DFT results

CaVSbO6 in P-31c, holes | r2SCAN + spin-orbit coupling | maximum PF/τ at 300 K 21 ×10¹⁰ W/(m K² s) | maximum PF/τ at 600 K 23 ×10¹⁰ W/(m K² s) | maximum PF/τ at 900 K 23 ×10¹⁰ W/(m K² s)
silver sodium nitrite in Fdd2 | r²SCAN | specific heat at constant volume at 298 K 0.664 J/g·K